DFT results

1. Ca8As5S in I-4, Sb substituting for As (site 2 of 2), 1 in 10: PBEsol ΔE_sub 0.52 eV
2. SrH4N2 in I41/amd, #141: rSCAN (remark: doubtful: it includes the strain energy of another functional's geometry) formation energy per atom -0.67 eV per atom; vs measured: formation enthalpy -83.2 kcal/mol (298 K)
3. Ca2PdCuP2 in P-6m2, #187, Pt at the Pd position, 1/4 substitution: PBEsol ΔE_sub -0.26 eV
4. CaCuO2 in P4/mmm, #123, Cd at the Cu position, with 25% cadmium: MS-PBEl electronic DOS in a window of about ±0.4 eV centered on the Fermi energy 0.138 states/eV per atom
5. cubic potassium bismuthide, Si at the Bi position, 1/8 substitution: r2SCAN unit-cell edge length a 8.584 Å, mean distance between the dopant and its 8 nearest neighbours 3.630 Å, lattice volume change on a per-atom basis -0.680 %
6. CaCoF4 in I41/a, #88, (101) surface, d_slab = 9.4 Å: HISS EA 0.95 eV
7. Sc4AsS2 in P21/m, #11, Si at the As position, 1/4 substitution: HSE12 electronic DOS in a window of about ±0.4 eV centered on the Fermi energy 0.382 states/eV per atom
8. Fe4Pt4Ni in I4/mmm, #139, (100) surface, d_slab = 8.1 Å: HSE06 theoretical bandgap 0.00 eV
9. W2MoS6 in P1, N substituting for S (site 5 of 6), 1 in 24: MACE-MPA-0 (machine-learned potential) (remark: doubtful: it includes the strain energy of another functional's geometry) ΔE_sub 2.19 eV
10. Ir2PtCuAl8 in P422, #89, neutral Pt antisite on the Ir site (next to 8 Al and 2 Cu), 24-site supercell, all Δμ = 0 relative to the elemental phases: PET-MAD-S 1.6 (machine-learned potential) formation energy 0.01 eV
11. V8Ni in I4/mmm, #139: r2SCAN formation energy per atom -0.07 eV per atom
12. CaBe2Ge2-type CeNi2As2, (100) surface, d_slab = 6.3 Å: r2SCAN mean nearest-neighbour distance 2.450 Å, z_max − z_min of the slab's atomic positions 4.799 Å, minimum atomic pair distance r_min 2.273 Å
13. BaSrRhGe in R3m, #160, neutral N in an interstitial position, 28-site supercell, all Δμ = 0 relative to the elemental phases: HSE06 (remark: doubtful: it includes the strain energy of another functional's geometry) formation energy 0.82 eV
14. SnGe4Si in I-4m2, #119, (100) surface, hydrogen-terminated film, 8.2 Å thick: LDA (remark: doubtful: it includes the strain energy of another functional's geometry) surface energy referenced to the bulk and molecular H2 0.254 J/m2
15. ordered CaCu2Si0.5Ge0.5 in P-3m1, #164: PET-OMAD-S (machine-learned potential) elastic stiffness constant C44 21.51 GPa, Poisson's ratio (Voigt–Reuss–Hill average) 0.237, polycrystalline longitudinal elastic wave velocity v_l 4.779 km/s, transverse acoustic velocity v_T in polycrystalline form 2.805 km/s, Θ_D (elastic) 355.0 K
16. Sc2RhGa3 in P63/mmc, #194: r²SCAN+rVV10 theoretical bandgap 0.00 eV
17. Ti2Ir2Au in P4/mbm, #127, neutral Au antisite on the Ir site, 30-site supercell, all Δμ = 0 relative to the elemental phases: SevenNet-l3i5 (machine-learned potential) formation energy 0.78 eV
18. Pd3Te2 in Ibam, #72, (010) surface, d_slab = 10.9 Å: PET-OMat-S (machine-learned potential) surface energy γ 0.26 J/m2
19. TaCo3 in P63/mmc, #194, Rh at the Co position, 1/18 substitution: SOGGA11 electronic DOS in a window of about ±0.4 eV centered on the Fermi energy 1.101 states/eV per atom
20. ZrIn2, (001) film, about 14 Å thick, with Al for the outermost In: PBEsol mean nearest-neighbour distance 3.002 Å, thickness d from the bottommost to the topmost atom 11.39 Å, nearest-neighbor distance between a substituted site and the rest of the film 3.100 Å
21. CuBi3O6 in P2/m, #10: HSE06 minimum atomic pair distance r_min 1.831 Å
22. Ti2MnFePt2Al2 in P-4m2, neutral Ti-on-Fe antisite, 32-atom cell: PBEsol+DMFT largest screened d-shell local moment in the paramagnetic phase 1.604 μB, largest unscreened (instantaneous) d-shell local moment 2.153 μB
23. Co2AgS4 in I41/amd, #141, B at the S position, 1/16 substitution: r2SCAN ΔE_sub 2.44 eV
24. InNiGe in F-43m, #216, neutral Ni antisite on the Ge site, 24-site supercell, all Δμ = 0 relative to the elemental phases: LDA (remark: doubtful: it includes the strain energy of another functional's geometry) formation energy 1.22 eV
25. ReOCl4 in I4, #79, N at the O position, 1/5 substitution: HSE06 (remark: doubtful) theoretical largest energy gap near the Fermi level 1.018 eV
26. Be3HgTe4 in P-43m, #215: PBEsol directional harmonic mean hole mass ⟨1/m_h*⟩⁻¹ 0.260 mₑ, isotropic shear modulus μ (Hill approximation) 28.37 GPa, Hill-averaged Young's modulus 72.68 GPa, elastic stiffness constant C11 82.78 GPa, elastic stiffness constant C12 41.57 GPa, elastic stiffness constant C44 35.15 GPa
27. Pt3Pd2Zn4 in P-3m1, #164, (11-20) surface, d_slab = 8.5 Å: r2SCAN surface energy γ 1.46 J/m2
28. MgYCoCu3 in R3m: SevenNet-l3i5 (machine-learned potential) bulk modulus K 112 GPa
29. ordered Hg0.5Zn0.5O in R-3m, #166, (10-10) surface, d_slab = 3.7 Å: r2SCAN surface energy γ 1.19 J/m2
30. TaWSSe3 in P3m1: r2SCAN electronic DOS in a window of about ±0.4 eV centered on the Fermi energy 0.339 states/eV per atom
31. ordered CdS0.625Se0.125Te0.25 in Pmm2, #25, Mn at the Cd position (site 1 of 6), 1/16 substitution: PBEsol theoretical largest energy gap near the Fermi level 0.207 eV, theoretical E_LUMO − E_HOMO 0.207 eV
32. BaPtAs2O8 in C2/m, #12, Sb at the As position, 1/6 substitution: HSE06 theoretical largest energy gap near the Fermi level 3.342 eV, theoretical E_LUMO − E_HOMO 3.342 eV